HSE06 on r²SCAN geometries predicts that 4H-SiC (space group P6₃mc) in which In replaces 2.08% of the C atoms (1.0×10²¹ cm⁻³) (neutral dopants periodically arranged on hexagonal sites (4 Si neighbors, symmetry 3m), undoped lattice constants from r2SCAN, SOC omitted) (remark: not checked against measurements; another form is close in energy, and other methods may prefer it) has a theoretical mean energy of the second-lowest minority-spin In p level in the gap (above the valence band edge) of 2.02 eV, a theoretical bottom of the second-lowest minority-spin In p level in the gap (above the valence band edge) of 1.92 eV, a theoretical top of the second-lowest minority-spin In p level in the gap (above the valence band edge) of 2.10 eV, a filling of the second-lowest minority-spin In p level in the gap of 50 % and a share on In of the second-lowest minority-spin In p level in the gap of 31 %.